- Al4Ca3SrO10 (P1, triclinic): TPSSh (remark: doubtful: it includes the strain energy of another functional's geometry) alloy formation enthalpy from the Ima2 parent compounds Ca2Al2O5 and Sr2Al2O5 3.639 meV per atom
- Al4CaSr3O10 (P1, triclinic): DFT-PBEsol (remark: doubtful: the cell and its end members may not have kept one structure) alloy formation enthalpy from the Ima2 parent compounds Ca2Al2O5 and Sr2Al2O5 3.143 meV per atom
- Al2CaSrO5 (Cm, monoclinic): SevenNet-0 (machine-learned potential) (remark: doubtful: the cell and its end members may not have kept one structure) alloy formation enthalpy from the Ima2 parent compounds Ca2Al2O5 and Sr2Al2O5 12.46 meV per atom